Simulation summary

With HSE06 on r2SCAN geometries, we obtain for a Zn atom (bonded to 4 O; 2.92 Å from the defect) at interstitial H (charge -1; as a hydroxyl; nearest metals Ga at 2.4 Å, Zn at 2.5 Å, Zn at 2.9 Å, Zn at 2.9 Å and Ga at 3.1 Å) in amorphous InGaZnO4 generated with a cooling rate of 3 K/ps (remark: such values missed their lab check; a learned potential made the glass; metals trap two of the electrons, and in HSE06 such forms are almost never as stable as charge +1) an electric quadrupole interaction constant C_Q(⁶⁷Zn) of -10.6 MHz.

Calculations on the aqueous [La(C2H4NO2)(H2O)8]²⁺ ion (tricapped trigonal prismatic, singlet, ligand bound by 1 carboxyl O; ligand, in any protonation state: glycinate) with B3LYP-D4/C-PCM with no outer waters yield a La-O(carboxy) bond length of 2.643 Å, a shortest lanthanum–water bond length of 2.599 Å and a max. lanthanum–water bond length r(La–Ow) of 2.709 Å.

With r2SCAN meta-GGA, we obtain for a-In-Ga-Zn-O (In:Ga:Zn = 1:2:1) containing an H_i defect (charge -1, with H bonded to Zn at 1.69 Å, Ga at 1.88 Å, and 2.47 Å from the nearest O) (remark: a learned potential made the glass; this method's wavenumbers just missed their lab check) a harmonic ν_max of H of 1349 cm⁻¹ and a q_Bader(H) of -0.48 e.

With DFT-LDA, we obtain for HfO2 with the monoclinic P21/c structure and 6.25% cationic substitution by Si (stress-free, one quasi-random Hf30Si2O64 cell) (remark: not checked against measurements) a ⟨ε∞⟩ of 4.89.

Calculations on an O atom (bonded to 3 In and 1 Zn; 2.77 Å from the defect) at interstitial H (charge +1; as a hydroxyl; nearest metals In at 2.6 Å, In at 2.8 Å, In at 2.8 Å, In at 3.0 Å and Ga at 3.1 Å) in amorphous In-Ga-Zn-O (In:Ga:Zn = 2:1:1) with HSE06 on r2SCAN geometries (remark: such values missed their lab check; a learned potential made the glass) yield a C_Q(¹⁷O) of 4.04 MHz.

With HSE06-D3(BJ)//r2SCAN+rVV10, we obtain for dichlorobis(cyclopentadienyl)hafnium adsorbed on a full inhibitor layer of acetylacetone (enol) (bound by Hacac + NH2* → C5H7O2* + NH3; 3.4 per nm²), less one molecule per cell, on amorphous Si3N4 with 4.3 NH2 and 4.3 NH per 100 Å² of surface (1.16 nm² cell) (remark: not checked against measurements; one patch of a glass that a learned potential made; the slab has a lower form) an adsorption energy of the intact molecule, negative when bound of -1.00 eV.

Calculations on substitutional P on the Al site at the Σ3 (112)[1-10] symmetric tilt grain boundary of CsCl-type IrAl (one solute atom per 0.88 nm²) with DFT (PBEsol) (remark: not checked against measurements) yield a Rice-Wang embrittlement energy per solute atom, signed negative for embrittlers and positive for cohesion enhancers, solute at its lowest-energy site on either fracture surface of -2.06 eV.

With r2SCAN on HSE06 geometries, we obtain for a pair made of a Zn vacancy defect and Mg substituting for Zn in B4 zinc(II) oxide (charge +1, spin 3/2, about Cs symmetry, nucleus: O with 3 Zn at 2.00 to 2.01 Å, with the most spin, mean of 2 alike) (remark: in a test radical the isotropic part was over 25% off the all-electron value) an isotropic hyperfine parameter a for ¹⁷O of -23.6 MHz and a ¹⁷O anisotropic hfi parameter (A∥ − a)/2 of -27.8 MHz.